Calculated properties

PET-OMAD-S (machine-learned potential) predicts that SrMgAg2Si2 in P-3m1 has a formation energy of -0.25 eV atom⁻¹.
SevenNet-0 (machine-learned potential) gives BiCd₂SbO₆ in R-3 a lowest zone-center optical phonon frequency (negative if imaginary) of 53.17 cm⁻¹.
revTPSS predicts that RhTi₂ in I4/mmm (-3% uniaxial strain along [001]) has an average volume per atom of 14.7 A^3/atom.
DFT (r2SCAN) predicts that Al₃CuAg₂ in P3m1 has a lattice parameter along the a axis of 2.873 Å, a unit-cell edge length c of 13.01 Å, a density of 6.434 g/cc and a mean nearest-neighbour distance of 2.662 Å.